Simulation summary

Crystal	Symmetry	Case	Functional	Remark	Work function Φ [eV]
tetragonal MgZr2Sn(100) slab	#139	6.5 Å thick layer	DFT-HSE06	-	3.75
tetragonal Ce2Pd2Cd(100) slab	#127	3.8 Å thick layer	PBEsol+SOC	-	2.79
Rh8Pt	-	film with its surfaces parallel to the (110) planes, approx. thickness: 11 Å, orientation: {100} (parent cubic basis)	DFT-r2SCAN	-	5.15
tetragonal SrIrSi(100) slab	#129	12.2 Å thick layer	DFT-PBEsol	-	3.17
CaMgSbI	-	Bi substituting for Ca in a sheet, 1 in 8	DFT-r2SCAN	doubtful	4.32
TiAg	-	film with its surfaces parallel to the (101) planes, ca. 14 Å thick, outermost silver exchanged for copper	HSEsol	-	4.24
monoclinic Ga7Al3(110) slab	#12	11.5 Å thick layer	DFT-PBEsol	-	4.30
tetragonal CaScPt2Al(100) slab	#119	6.2 Å thick layer	DFT-PBEsol	-	3.61
Y2Ni2Sn	-	(100) film, about 7 Å thick (on the ordered crystal's own axes), with Ir for the outermost Ni	vdW-DF-C09	-	2.76
rhombohedral W6Ag(10-10) slab	#148	10.3 Å thick layer	r²SCAN+SOC	-	4.74
tetragonal MgLaSn(100) slab	#139	4.5 Å thick layer	DFT-r2SCAN	-	3.07
monoclinic La2I5(001) slab	#11	14.7 Å thick layer	DFT-PBEsol	-	4.07
Sc4Ag2CuAl	R-3m	(11-20) surface, 11.8 Å film	DFT (LDA)	-	3.91
orthorhombic In2Sn5(010) slab	#71	11.2 Å thick layer	DFT-HSE06	-	4.12
hexagonal Hf4AuSnN2(11-20) slab	#187	4.8 Å thick layer	DFT-PBEsol	-	3.60
tetragonal Ni3Cu(110) slab	#123	3.5 Å thick layer	DFT-PBEsol	-	5.04
OsTlOCl4	-	point defect N_O in a sheet, 1 out of 4	DFT-HSE06	-	6.82
orthorhombic V3GaC(110) slab	#63	8.5 Å thick layer	r²SCAN+SOC	-	3.65
tetragonal ZrCoGe(100) slab	#129	9.5 Å thick layer	DFT-PBEsol	-	3.88
HfZrAsP	P-6m2	(11-20) surface, 9.2 Å film	DFT-r2SCAN	-	3.91
tetragonal Cu3InSe4(100) slab	#121	14.0 Å thick layer	DFT-r2SCAN	-	5.18
Cu3Au-type TiIr3(111) slab	-	4.4 Å thick layer	optB88-vdW	-	5.01
monoclinic Ta5Co(100) slab	#12	9.6 Å thick layer	DFT-PBEsol	-	4.17
CoNi4Cu3	P3m1	(11-20) surface, 3.7 Å film	SOGGA	-	4.49
tetragonal Hf4NiAl(101) slab	#124	6.1 Å thick layer	SOGGA	-	3.81
hexagonal Hf4C2AsS(11-20) slab	#187	5.0 Å thick layer	BEEF-vdW	-	3.93
hexagonal Ru3Ir(10-10) slab	#194	9.3 Å thick layer	DFT (LDA)	-	5.40
Sc2CF2	-	neutral point defect V_C in a sheet, cell size N_atoms = 35	DFT-HSE06	-	3.14
monoclinic Mg4PdBi(001) slab	#15	10.5 Å thick layer	r²SCAN+SOC	-	3.65
tetragonal Ta3Mo3C4(110) slab	#99	4.4 Å thick layer	DFT-HSE06	-	3.57
orthorhombic ScTa2Ru(010) slab	#71	9.0 Å thick layer	r²SCAN+SOC	-	4.43
hexagonal CaPtAs(11-20) slab	#187	8.4 Å thick layer	r²SCAN+SOC	-	3.90